First-principles data

ZnRhF6 (R-3) / r2SCAN shifted to the HSE06 gap / refractive index n (λ → ∞): 1.80 / clamped-ion dielectric permittivity ε(∞): 3.25 / refractive index at 589 nm: 2.00 / long-wavelength birefringence: 0.068 / 589 nm birefringence: 0.228 / direct absorption edge (α = 1 μm⁻¹): 2.24 eV
ErAg2In (Fm-3m) / r²SCAN / CIE 1976 lightness: 81 / a*: -3 / yellowness (b*): 8 / chroma in the CIE L*a*b* colour space: 9
rhombohedral BaSiF (R-3m, No. 166) / r²SCAN / bulk modulus: 56 GPa
MgHfFe4 (F-43m) / r²SCAN / electron occupation of the 5d subshell per hafnium atom: 3.4 / mean energy of the filled hafnium 5d states measured from the Fermi level: -2.18 eV / electron occupation of the 3d subshell per iron atom: 6.8 / mean energy of the filled iron 3d states measured from the Fermi level: -2.29 eV
orthorhombic Ce4AuN4Br3 (Amm2, No. 38) / r²SCAN / computed lowest direct bandgap including spin-orbit interaction: 1.24 eV
hexagonal Zr6Ga2Al (P-62m, No. 189) / r²SCAN / bare plasma frequency ωpl: 1.81 eV / r.m.s. Fermi speed: 1.94 ×10⁵ m/s / product of electrical resistivity ρ and carrier mean free path λ: 32.0 ×10⁻¹⁶ Ω m² / ωp,min: 1.39 eV / maximum plasma frequency: 2.44 eV / ρλ along the most favorable axis: 19.7 ×10⁻¹⁶ Ω m²
hexagonal CaPt4Al6 (P-6m2, No. 187) / r²SCAN / electron occupation of the 5d subshell per platinum atom: 9.1 / mean energy of the filled platinum 5d states measured from the Fermi level: -4.12 eV / electron occupation of the 3p subshell per aluminum atom: 2.2 / mean energy of the filled aluminum 3p states measured from the Fermi level: -4.00 eV
orthorhombic ordered Sr0.5Ca0.5Zn2 (Imm2, No. 44) / r²SCAN / formation energy: -0.27 eV/atom